underdense amorphous InGaZnO4 of density 5.53 g/cm³, In atom (neighbours O at 2.06, 2.09, 2.28, 2.37 and 2.39 Å; H at 1.91 Å; nearest metal Zn at 3.15 Å; 1.91 Å from the defect) at an O vacancy holding one H (charge +1; as H on metal; the missing O was bonded to 2 In and 1 Zn; nearest metals In at 2.1 Å, In at 2.1 Å, Zn at 2.7 Å, Zn at 3.6 Å and Zn at 3.6 Å) by HSE06 ΔSCF on r2SCAN geometries (remark: not checked against measurements; a learned potential made the glass; without the cell's charged background, about 0.2 eV higher per unit of positive charge) → core-level In 3d binding-energy shift (relative to its element's mean in the defect-free film) 0.19 eV